Calculated properties

IGZO (InGaZnO4) (#10), (Va_Zn–Va_O) defect complex, with its cations ordered, on the O site with 2 Ga + 2 Zn neighbours at a mean 1.99 Å, net spin 1 μB at charge +1 and 0 μB at charge 0 by HISS (remark: one charge is never the lowest (negative U); such values missed their lab check) -> vertical emission energy if radiative (electron capture at charge +1) 1.64 eV, vertical photoionization energy (hole release from charge +1) 2.41 eV
bare Si(100) p(2×2) surface with tilted dimers, C atom (in CH3In; bonded to 3 H and In) of reacted InMe3 (split into CH3In (on Si) and 2 × CH3 (on Si)), coverage 0.85 per nm² by PBEsol ΔSCF on r2SCAN+rVV10 geometries (remark: its lab check passed, but had no case like this; other products may be lower) -> core-level C 1s binding energy (from the vacuum level of the adsorbate-free surface, calibrated to one measured line) 288.61 eV
amorphous SiO2 with an OH coverage of 4.1 nm⁻², etch step (*O)2Si(OH)2 + HF(g) → (*O)2SiF(OH) + H2O(g) (HF replacing OH), at a site where one Si atom starts bonded to O at 1.60, O at 1.63, O at 1.64, O at 1.64 Å, 1.45 nm² cell by RPBE//r2SCAN+rVV10 (remark: r2SCAN+rVV10 missed its lab check on barriers; one patch of a glass that a learned potential made; one site of one small amorphous model; the surface is metastable, as it has a lower form) -> activation barrier (from the adsorbed state) 1.00 eV, transition-state energy (relative to the separated reactants) 0.65 eV, reverse barrier (from the adsorbed products) 0.44 eV
elementary step CH3CH2CH2CH2* + * → CH3CH2CH2CH* + H* on Mo(110) by rev-vdW-DF2 (remark: not checked against measurements) -> reaction energy (each species adsorbed separately) -0.40 eV
gaseous SiH3F, 10 Pa in 100 Pa of N2 by unimolecular rate theory on ωB97M(2)//PBE0-D3(BJ) (remark: the same calculation in ωB97M-V missed its lab check on main-group rates) -> log10 of the total one-step unimolecular decomposition rate in s⁻¹ (100 °C) -27.4, log10 of the total one-step unimolecular decomposition rate in s⁻¹ (200 °C) -18.9, log10 of the total one-step unimolecular decomposition rate in s⁻¹ (300 °C) -13.4, log10 of the total one-step unimolecular decomposition rate in s⁻¹ (400 °C) -9.6, temperature at which the total one-step unimolecular decomposition rate reaches 0.01 s⁻¹ 780 °C
reaction Ru(acac)* + O* → Ru* + CH3C(O)2CHC(CH3)O* on Ru(10-15), acac: acetylacetonate by RPBE//rev-vdW-DF2 (remark: this method puts whole depositions too far uphill) -> reaction energy (each species adsorbed separately) 1.33 eV
the gas-phase dissociative ionization e⁻ + Mg(OH)(OEt) → Mg(OH) + OEt⁺ (rearranged) + 2 e⁻ by ωB97M-V//ωB97X-D3(BJ) (remark: not checked against measurements) -> thermochemical threshold energy at 0 K 10.31 eV
Al2Ca (#227), Al_Ca center by r2SCAN + defect scattering theory (remark: not checked against measurements) -> residual resistivity in the dilute limit 5.82 μΩ cm per at.%